Simulation summary

At the PET-OMat-S (machine-learned potential) level, calcium manganese oxide (CaMnO2) (space group C2/m, #12) (-1.6% biaxial strain parallel to (001)) shows an energy difference ΔE with respect to the unstrained lattice of 5.082 meV/atom and a mean in-plane stress (negative in compression) of -4.089 GPa.
At the SevenNet-0 (machine-learned potential) level, nickel aluminum arsenide (Ni2AlAs) (space group Pmc2_1, #26) (+1% biaxial strain parallel to (100)) shows an energy difference ΔE with respect to the unstrained lattice of 0.679 meV/atom and a mean in-plane stress (negative in compression) of 0.823 GPa.
According to SevenNet-l3i5+D3(BJ) (machine-learned potential), sodium manganese dioxide (space group P2/c, #13) (-1.6% biaxial strain parallel to (010)) has an energy difference ΔE with respect to the unstrained lattice of 4.030 meV/atom and a mean in-plane stress (negative in compression) of -3.710 GPa.
At the GGA-PBE level, PbGe2Te3 (space group P-3m1, #164) ((0001) plane strained biaxially by +1%, remaining dimensions unchanged) shows an energy difference ΔE with respect to the unstrained lattice of 1.730 meV/atom and a mean in-plane stress (negative in compression) of 0.980 GPa.
At the r²SCAN level, niobium titanium tungsten oxide (Nb2TiWO8) (space group Cm, #8) (+1.5% strain along the [001] axis, no transverse cell relaxation) (remark: doubtful) shows an energy difference ΔE with respect to the unstrained lattice of -6.020 meV/atom.
According to PET-OMat-S (machine-learned potential), La3TiAl2O9 (space group P4/mmm) (+2% uniaxial strain along [110], other dimensions held) has an energy difference ΔE with respect to the unstrained lattice of 4.576 meV/atom and an axial stress under uniaxial loading (tensile positive) of 6.224 GPa.
According to PET-MAD-S 1.6 (machine-learned potential), aluminum scandium oxide (AlSc3O6) (space group R3, #146) (under uniaxial strain of -1.5% in the [0001] direction) has an energy difference ΔE with respect to the unstrained lattice of 1.701 meV/atom and an axial stress under uniaxial loading (tensile positive) of -3.395 GPa.
At the PET-OMat-S (machine-learned potential) level, indium aluminum antimonide (InAlSb2) (space group R3m, #160) (strained +4.5% in shear between [1-100] and [0001]) shows an energy difference ΔE with respect to the unstrained lattice of 3.914 meV/atom and a shear stress σ_s of 0.831 GPa.
According to PET-OMat-S (machine-learned potential), cobalt nickel silicide (CoNi2Si6) (space group Immm, #71) (+1.5% biaxial strain parallel to (001)) has an energy difference ΔE with respect to the unstrained lattice of 3.916 meV/atom and a mean in-plane stress (negative in compression) of 3.099 GPa.
According to GGA-PBEsol, Fe6CoPt intermetallic (space group P4/mmm, #123) (+2% biaxial strain parallel to (001)) (remark: doubtful) has an energy difference ΔE with respect to the unstrained lattice of 5.467 meV/atom.
At the PET-OMat-S (machine-learned potential) level, SiGe (space group R-3m, #166) (+1% biaxial strain parallel to (10-10)) shows an energy difference ΔE with respect to the unstrained lattice of 2.147 meV/atom and a mean in-plane stress (negative in compression) of 1.567 GPa.
According to SevenNet-l3i5 (machine-learned potential), HfGeW2O10 (space group Pmm2) (-1% biaxial strain in the (001) plane) has an energy difference ΔE with respect to the unstrained lattice of 3.644 meV/atom and a mean in-plane stress (negative in compression) of -4.509 GPa.
According to LDA, CsCdI2Br (space group Pmmm, #47) (under uniaxial strain of +1.2% in the [010] direction) has an energy difference ΔE with respect to the unstrained lattice of 0.812 meV/atom and an axial stress under uniaxial loading (tensile positive) of 0.586 GPa.
According to PET-MAD-S 1.6 (machine-learned potential), L21 LuCu2In (strained +2.25% in shear between [110] and [001]) has an energy difference ΔE with respect to the unstrained lattice of 1.574 meV/atom and a shear stress σ_s of 1.321 GPa.
At the PET-MAD-S 1.6+D3(BJ) (machine-learned potential) level, a sheet of ZrSe2 (+3% uniaxial strain in its plane, at right angles to a shortest lattice vector) shows an energy difference ΔE with respect to the unstrained lattice of 7.677 meV/atom and an in-plane uniaxial stress (+ tensile, − compressive) of 1.948 N/m.
According to SCAN, aluminum indium nitride (AlInN2) (space group R-3m, #166) (+2.25% strain along the [0001] axis, no transverse cell relaxation) has an energy difference ΔE with respect to the unstrained lattice of 7.159 meV/atom and an axial stress under uniaxial loading (tensile positive) of 10.90 GPa.
According to GFN1-xTB (tight binding), 2H-WSe2 (space group P63/mmc) (+1% biaxial strain in the (0001) plane) has an energy difference ΔE with respect to the unstrained lattice of 2.358 meV/atom and a mean in-plane stress (negative in compression) of 1.954 GPa.
At the PET-OMat-S+D3(BJ) (machine-learned potential) level, pyrochlore cadmium pyroantimonate (-2% biaxial strain parallel to (001)) shows an energy difference ΔE with respect to the unstrained lattice of 9.306 meV/atom and a mean in-plane stress (negative in compression) of -6.029 GPa.
According to MEAM (force field), FeCoNi (space group Imm2) (+1.5% uniaxial strain along [010]) has an energy difference ΔE with respect to the unstrained lattice of 0.938 meV/atom and an axial stress under uniaxial loading (tensile positive) of 1.812 GPa.
According to PET-OMat-S (machine-learned potential), Mg2HfSiO6 (space group R3, #146) (under uniaxial strain of +1.2% in the [0001] direction) has an energy difference ΔE with respect to the unstrained lattice of 1.044 meV/atom and an axial stress under uniaxial loading (tensile positive) of 2.905 GPa.
According to GGA-PBEsol, RbKSn2O3 (space group R-3m) (+1% biaxial strain in the (0001) plane, other dimensions held) has an energy difference ΔE with respect to the unstrained lattice of 1.154 meV/atom and a mean in-plane stress (negative in compression) of 1.028 GPa.
At the GGA-PBE level, R8 Si (space group R-3) (-1% uniaxial strain along [0001]) shows an energy difference ΔE with respect to the unstrained lattice of 0.719 meV/atom and an axial stress under uniaxial loading (tensile positive) of -1.253 GPa.
According to rVV10, SnHgSeTe (space group Pm, #6) (+0.8% biaxial strain parallel to (100)) has an energy difference ΔE with respect to the unstrained lattice of 0.536 meV/atom and a mean in-plane stress (negative in compression) of 0.367 GPa.
According to SevenNet-l3i5 (machine-learned potential), indium gallium sulfide (InGaS3) (space group R32, #155) (-0.8% biaxial strain parallel to (0001)) has an energy difference ΔE with respect to the unstrained lattice of 1.359 meV/atom and a mean in-plane stress (negative in compression) of -1.317 GPa.